First-principles data

Formula & Symmetry & Functional & Result \\
\hline
CuNiLaP2 & No. 119 & DFT (r2SCAN) & average Bader charge of La 1.58 e; average Bader charge of Ni 0.06 e; average Bader charge of Cu 0.21 e; average Bader charge of P -0.92 e \\
RuMnNb2 & No. 123 & DFT (r2SCAN) & average Bader charge of Nb 0.92 e; average Bader charge of Mn -0.63 e; average Bader charge of Ru -1.21 e \\